Calculated properties

Calculations on an O atom (bonded to 3 Ga; 2.79 Å from the defect) at an O vacancy holding one H (charge -1; as H on metal; the missing O was bonded to 1 In and 2 Ga; nearest metals Ga at 1.4 Å, Ga at 1.6 Å, In at 2.4 Å, Ga at 2.8 Å and Ga at 3.4 Å) in a-InGaO (In:Ga = 1:5) with HSE06 on r2SCAN geometries (remark: such values missed their lab check; a learned potential made the glass; metals trap two of the electrons, and in HSE06 such forms are almost never as stable as charge +1) yield a ¹⁷O quadrupole coupling constant (C_Q) of 5.85 MHz. Calculations on an O atom (bonded to 1 In, 1 Ga and 2 Zn; 2.44 Å from the defect) at an O vacancy (charge +2; the missing O was bonded to 1 In and 2 Ga; nearest metals In at 2.3 Å, Ga at 2.3 Å, Ga at 2.4 Å, In at 2.9 Å and In at 3.4 Å) in amorphous In-Ga-Zn-O (In:Ga:Zn = 3:2:1) with DFT (r2SCAN) (remark: such values missed their lab check; a learned potential made the glass; includes a lasting rearrangement of the glass) yield a ¹⁷O quadrupole coupling constant (C_Q) of -3.89 MHz and an electric field gradient asymmetry parameter of 0.68.